CaMgMo2N6 (No. 1), +1% biaxial strain in the (010) plane
functional: PET-OMAD-S (machine-learned potential)
strain energy: 1.259 meV per atom
avg. in-plane stress (+ = tension): 1.296 GPa

Ti4CoCu8Al3 (P4/mmm), +1.6% biaxial strain in the (001) plane, other dimensions held
functional: EAM (force field)
remark: doubtful: it relaxed to a cell whose proportions differ from the given one's by over 8%
strain energy: 4.275 meV per atom
avg. in-plane stress (+ = tension): 2.952 GPa